DFT results

P trapped at a vacancy of N in ZrN [Fm-3m] was studied in r2SCAN+rVV10 on rescaled r2SCAN geometries (remark: not checked against measurements), where its log10 of the vacancies per host atom needed to trap half of the P (100 °C) equals -78.7, its log10 of the vacancies per host atom needed to trap half of the P (400 °C) equals -43.4 and its log10 of the vacancies per host atom needed to trap half of the P (800 °C) equals -27.0.

One P atom captured by the Ni monovacancy in Ni2Si [Pnma] (lowest-energy Ni site) was studied in r²SCAN (remark: not checked against measurements; the lowest interstitial has a host atom off its site, which may take a high barrier to reach; in the undisturbed crystal it would dissolve less, bind to vacancies more strongly and perhaps move faster; includes the vacancy's move to another kind of site), where its log10 of the vacancies per host atom needed to trap half of the P (100 °C) equals -33.6, its log10 of the vacancies per host atom needed to trap half of the P (400 °C) equals -18.9 and its log10 of the vacancies per host atom needed to trap half of the P (800 °C) equals -12.1.